First-principles data

PBEsol gives the band of the bend of OH bonded to Ga (the higher in wavenumber of 2 such; one mode per cell) at the reacting site after the step O-ZrCl3* + H2O → O-ZrCl2(OH)* + HCl (earlier: ZrCl4 binds at O-H and loses Cl as HCl) on amorphous InGaZnO4 with a surface OH density of 6.9 nm⁻² (computational cell 1.2 nm² in area) (remark: not checked against measurements; one small patch, and a learned potential made the glass; other bonds also changed, which the equation doesn't show; the product may have lower forms; rough, from few k-points) an infrared intensity (per cell, summed over both in-plane directions) of 110 km/mol. r²SCAN+rVV10 gives the band of the rock of CH3 bonded to N (the 3rd highest in wavenumber of 3 such; one mode per cell) at the reacting site before the step SiMe3* → SiMe2* + Me* (earlier: SiMe3(NMe2) dissociates at its bond to NMe2) on bare Al(111) (1.1 nm² cell) (remark: not checked against measurements) an infrared intensity (per cell, field normal to the surface) of 0.0 km/mol. rev-vdW-DF2 gives the band of the O-H stretch of OH bonded to two Hf (2 modes per cell) at the reacting site before the step O-H* + HfCp2Cl2 → O-Hf(C5H5)2Cl* + HCl on hydroxylated m-HfO2(-111) with 2.3 terminal and 2.3 bridging OH groups per nm² (computational cell 1.3 nm² in area) (remark: not checked against measurements; other bonds also changed, which the equation doesn't show) an infrared intensity (per cell, field normal to the surface) of 15 km/mol. PBEsol gives the band of the O-H stretch of weakly hydrogen-bonded OH bonded to Si (the highest in wavenumber of 3 such; one mode per cell) at the reacting site after the step Hf-O-H* + HfCl4 → Hf-O-HfCl3* + HCl (earlier: HfCl4 binds at O-H and loses Cl as HCl, then H2O replaces the grafted group's Cl with OH, releasing HCl (three times)) on (101)-oriented alpha-cristobalite SiO2 with 4.9 Q3 Si-OH surface sites per nm² (computational cell 1.6 nm² in area) (remark: not checked against measurements; the product may have lower forms) an infrared intensity (per cell, field normal to the surface) of 6.2 km/mol. PBEsol predicts that the band of the Si-H stretch of SiH bonded to three Si (the lower in wavenumber of 2 such; one mode per cell) at the reacting site after the step SiH3CH3(g) → SiH3* + CH3* (at two bonded surface atoms (bare Si and bare Si)) on otherwise H-terminated Si(110) (computational cell 1.3 nm² in area) (remark: not checked against measurements; the product may have lower forms; rough, from few k-points) has an infrared intensity (per cell, summed over both in-plane directions) of 69 km/mol. PBEsol gives the band of the bend of NH bonded to two Si (the 3rd highest in wavenumber of 4 such; one mode per cell) at the reacting site after the step N-H* + SiCl4 → N-SiCl3* + HCl on β-Si3N4(0001) with surface densities of 6.0 nm⁻² for NH2 and 6.0 nm⁻² for NH (computational cell 1.5 nm² in area) (remark: not checked against measurements; the product may have lower forms; rough, from few k-points) an infrared intensity (per cell, summed over both in-plane directions) of 240 km/mol. PBEsol predicts that the band of the symmetric Co-Mo stretch of Mo bonded to Cl, four Co and two O (mixed with the motion of the slab's own bonds; one mode per cell) at the reacting site after the step MoO2Cl2 → MoO2Cl* + Cl* on clean Co(0001) (computational cell 0.8 nm² in area) (remark: not checked against measurements; the product may have lower forms; less sure, as it couples to atoms that were held) has an infrared intensity (per cell, field normal to the surface) of 0.0 km/mol. r²SCAN+rVV10 predicts that the band of the symmetric Ru-C stretch of CH3 bonded to three Ru (2 modes per cell) at the reacting site before the step AlMe2* → AlMe* + Me* (earlier: AlMe3 monomer dissociates at its bond to Me) on clean Ru(0001) (computational cell 1.0 nm² in area) (remark: not checked against measurements; one Me had left the Al atom beforehand, which the equation doesn't show; other bonds also changed, which the equation doesn't show) has an infrared intensity (per cell, field normal to the surface) of 0.5 km/mol. PBEsol predicts that the band of the rock of SH2 bonded to Zn (mixed with the wag of SH2 bonded to Zn; 2 modes per cell) at the reacting site after the step S-H* + SiMe3(NMe2) → S-SiMe3* + HNMe2 on zincblende ZnS(110) surface with one H2S adsorbed per surface Zn atom and 1/3 of the molecules dissociated to SH + H (computational cell 1.2 nm² in area) (remark: not checked against measurements; the product may have lower forms; rough, from few k-points) has an infrared intensity (per cell, summed over both in-plane directions) of 36 km/mol. r²SCAN+rVV10 predicts that the band of the antisymmetric Si-H stretch of SiH2 bonded to two Si (one mode per cell) at the reacting site after the step Si2H6(g) → Si2H5* + H* (at the two atoms of one dimer (bare Si and bare Si)) on clean Si0.5Ge0.5(001) (2 × 1) (computational cell 2.5 nm² in area) (remark: not checked against measurements; the product may have lower forms) has an infrared intensity (per cell, field normal to the surface) of 0.5 km/mol. PBEsol gives the band of the antisymmetric deformation of CH3 bonded to N (3 modes per cell) at the reacting site after the step SiMe3(NMe2) → SiMe3* + NMe2* on clean Cu(100) (computational cell 1.0 nm² in area) (remark: not checked against measurements; the product may have lower forms) an infrared intensity (per cell, field normal to the surface) of 3.3 km/mol. PBEsol gives the band of the symmetric Si-C stretch of CH3 bonded to Si (mixed with the Al-O stretch of O bonded to Al and Si; one mode per cell) at the reacting site after the step O-H* + SiMe3(NMe2) → O-SiMe3* + HNMe2 on amorphous Al2O3 with 7.2 OH per nm² (1.1 nm² cell) (remark: not checked against measurements; one small patch, and a learned potential made the glass; the product may have lower forms) an infrared intensity (per cell, field normal to the surface) of 4.2 km/mol. rev-vdW-DF2 predicts that the band of the B-Cl stretch of Cl bonded to B and Mo (mixed with the symmetric Mo-B stretch of B bonded to two Cl and three Mo; one mode per cell) at the reacting site after the step BCl3 → BCl2* + Cl* on clean Mo(110) (computational cell 1.1 nm² in area) (remark: not checked against measurements; the product may have lower forms) has an infrared intensity (per cell, field normal to the surface) of 21 km/mol. rev-vdW-DF2 gives the band of the antisymmetric N-C stretch of CH3 bonded to N (one mode per cell) at the reacting site after the step SiMe3(NMe2) → SiMe3* + NMe2* on bare Ge(100), with buckled dimers (p(2×2)) (1.3 nm² cell) (remark: not checked against measurements; the product may have lower forms) an infrared intensity (per cell, field normal to the surface) of 2.1 km/mol. PBEsol predicts that the band of the rock of CH3 bonded to Si (the highest in wavenumber of 3 such; 3 modes per cell) at the reacting site after the step O-H* + SiMe3(NMe2) → O-SiMe3* + HNMe2 on hydroxylated m-ZrO2(001) surface at a bridging OH coverage of 7.5 nm⁻² (computational cell 1.1 nm² in area) (remark: not checked against measurements; the product may have lower forms; rough, from few k-points) has an infrared intensity (per cell, summed over both in-plane directions) of 310 km/mol. r²SCAN+rVV10 predicts that the band of the Al-N stretch of NH2 bonded to Al (mixed with the rock of NH2 bonded to Al; motion of the slab's own bonds; 4 modes per cell) at the reacting site before the step N-H* + Hf(NEtMe)4 → N-Hf(NEtMe)3* + HNEtMe on AlN(10-10) passivated with one NH2 group on every outermost Al and one H atom on every outermost N (computational cell 0.9 nm² in area) (remark: not checked against measurements) has an infrared intensity (per cell, field normal to the surface) of 67 km/mol.